Calculated properties

MgZn7Se8 (F-43m), Li_Mg center, atomically ordered alloy, growth limit most favourable to defect formation, lithium and magnesium chemical potentials of -2.13 and -2.91 eV, respectively, measured from the elements
functional: r2SCAN with HSE06 band edges
remark: not checked against measurements
E_form at the VBM (q = +1): 1.13 eV
E_form at the VBM (q = -1): 1.24 eV
defect formation energy at mid-gap: -0.01 eV

an extra Ge atom in amorphous Zr2Al2O7, charge +2, mean over cells
functional: DD-PBE0 on r2SCAN geometries
remark: not checked against measurements; a learned potential made the glass; a lower path may be missing
barrier for 10 Å migration out of its deepest site: 2.94 eV